Computed values

Q: What does DD-RSH-CAM give for a neutral Zn-on-S antisite in Cd3ZnSTe3 (Amm2) (32-atom cell)?
A: The calculated largest eigenvalue gap in the neighborhood of the Fermi level is 0.965 eV and the calculated highest occupied to lowest unoccupied eigenvalue gap is 0.965 eV.

Q: What does SevenNet-l3i5 (machine-learned potential) give for LaSeO (Cmce, no. 64)?
A: The formation energy from the elements is -2.63 eV/atom.

Task: estimate the PBEsol result for Co2Ga2Ge (P-3m1, no. 164).
Answer: volume per atom 13.2 A^3/atom

Task: estimate the HSEsol result for the La_i^0 defect in La2Pd4Zn3In (P-4m2, no. 115) (30-atom cell).
Answer: DOS within ~0.4 eV of EF 0.464 states/eV per atom

Task: estimate the r²SCAN+SOC result for a neutral N vacancy in Ga4NAs3 (Amm2) (32-atom cell).
Answer: DOS within ~0.4 eV of EF 0.126 states/eV per atom

Q: What does PBEsol give for a (100) slab of NaCuF3 (Pnma, no. 62) (5.6 Å film) (remark: doubtful: two programs disagree under PBEsol)?
A: The total magnetic moment per atom is 0.16 μB/atom.

Task: estimate the AM05 result for the Ir_Ta defect in B1 TaC (1 in 16) (remark: doubtful: it includes the strain energy of another functional's geometry).
Answer: substitution energy E_sub 4.55 eV

Task: estimate the HSE06 result for a (001) slab of CrSbSe (P213, no. 198) (12.6 Å film).
Answer: total magnetic moment per atom 1.00 μB/atom

Q: What does PBEsol give for the Ni_Cr^0 defect in CrNi9Cu2 (P4/mmm, no. 123) (48-atom cell) (remark: doubtful)?
A: The DOS within ~0.4 eV of EF is 1.428 states/eV per atom, the near-EF spin polarization is -28.67 %, the net magnetic moment of the simulation cell (spin only) is 15.14 Bohr magnetons and the highest spin magnetic moment among all atomic sites is 1.016 Bohr magnetons.

Q: What does HSE06 give for a (11-20) slab of SrCu2Se2 (P-3m1, no. 164) (8.2 Å film)?
A: The mean nearest-neighbour distance is 2.544 Å, the slab thickness between the outermost nuclei is 6.461 Å and the minimum nearest-neighbour distance is 2.380 Å.

Task: estimate the HSE06 result for Ta5Nb3N8 (Amm2, no. 38).
Answer: formation energy from the elements -1.23 eV/atom

Task: estimate the v2-sregTM result for Sc substituting for Pt in L12 FePt3 (Pm-3m) (8.33% Sc) (remark: not the ground state).
Answer: DOS within ~0.4 eV of EF 0.782 states/eV per atom, near-EF spin polarization -39.16 %, net magnetic moment of the simulation cell (spin only) 15.94 Bohr magnetons and highest spin magnetic moment among all atomic sites 3.200 Bohr magnetons

Q: What does LDA give for a neutral Cu interstitial in Ga7P6As (R3m) (42-atom cell, from the pure elements) (remark: doubtful: it includes the strain energy of another functional's geometry)?
A: The defect formation energy is 1.86 eV.

Task: estimate the r2SCAN result for Mn substituting for Ti in Ti2TaSn (P42/mmc) (1 in 16).
Answer: near-EF spin polarization -3.53 % and highest spin magnetic moment among all atomic sites 3.595 Bohr magnetons

Q: What does MS-PBEl give for a (110) slab of V2CoPd (P4/mmm, no. 123) (3.7 Å film)?
A: The WF is 4.37 eV.

Task: estimate the r²SCAN+D3(BJ) result for a sheet of BiSbSeTe2 (Cm, no. 8) (2 layers).
Answer: cleavage energy Ecl 0.34 J m⁻²

Task: estimate the HSEsol result for a (010) slab of BaMnF4 (Cmc21, no. 36) (22.6 Å film) (remark: not the ground state).
Answer: total magnetic moment per atom 0.83 μB/atom

Task: estimate the HSE12 result for a (100) slab of Nb6WRh (I4/mmm, no. 139) (6.8 Å film).
Answer: WF 4.49 eV

Q: What does r2SCAN give for WSi3C4 (Cm)?
A: The formation energy from the elements is 0.10 eV/atom.

Q: What does r²SCAN+SOC give for Ca2Mg3Ga (R-3m, no. 166)?
A: The DOS within ~0.4 eV of EF is 0.574 states/eV per atom.

Task: estimate the HSE06+D3(BJ) result for RuInI6 (C2, no. 5).
Answer: highest spin magnetic moment among all atomic sites 0.883 Bohr magnetons

Task: estimate the PBEsol result for the Al_Ni defect (site 3 of 3) in NbNi7 (P-6m2, no. 187) (1 in 21).
Answer: DOS within ~0.4 eV of EF 1.120 states/eV per atom

Q: What does HSE06+D3 give for a sheet of CoAsO4 (C2/m, no. 12) (1 layer)?
A: The electron affinity χ is 5.17 eV.

Task: estimate the mTASK result for a (001) slab of AuAlS2 (C2/c, no. 15) (8.8 Å film).
Answer: ionization potential (IP) 5.84 eV